DFT results

formula  space group  theory  plasma frequency ω$_p$ [eV]  rms band velocity at the Fermi level [×10⁵ m/s]  ρ·λ [×10⁻¹⁶ Ω m²]  lowest free-carrier plasma energy [eV]  maximum plasma frequency [eV]  ρ$_{0λ}$ along the best axis [×10⁻¹⁶ Ω m²]
AuCu  No. 12  r²SCAN  7.72  11.4  9.69  6.89  8.31  8.52
ScZrPd4Ga2  P-6m2  r²SCAN  4.44  4.49  12.3  3.23  4.94  10.3
Sc5Rh2In4  Pbam  r²SCAN  3.07  4.12  22.8  2.24  4.16  14.2
InTi$_4$  No. 71  r²SCAN  2.62  2.74  20.5  1.59  3.40  12.2
tetragonal DyCr2Ge2  I4/mmm, tetragonal  r²SCAN  3.17  4.03  21.4  2.74  3.37  19.7
AgRh$_3$Sc$_4$  No. 123  r²SCAN  4.34  5.53  15.5  4.15  4.71  14.0
CuGe$_2$Ni$_3$Sr$_2$  No. 156  r²SCAN  5.11  6.50  12.9  0.94  6.22  8.77
RuZnZr$_6$  No. 139  r²SCAN  2.98  3.17  19.1  2.45  3.21  16.6
AuBi$_2$Pd  No. 164  r²SCAN  6.18  9.41  12.7  5.14  6.64  11.3
Ba4Zn3  R-3m  r²SCAN  2.91  3.62  22.0  2.80  2.97  21.3
FeNb$_{14}$W  No. 123  r²SCAN  6.72  5.28  6.23  6.64  6.75  6.16
Mg3RhAl3Si2  P-62m  r²SCAN  5.27  6.65  12.6  5.17  5.46  12.3